Computed values

alphaII-VO(PO4); r2SCAN+rVV10; average Bader volume per V atom: 6.6 Å³; average Bader volume per P atom: 2.7 Å³; average Bader volume per O atom: 13.9 Å³
TbMo6S8 [R-3]; r²SCAN; average Bader volume per Tb atom: 17.0 Å³; average Bader volume per Mo atom: 13.2 Å³; average Bader volume per S atom: 22.1 Å³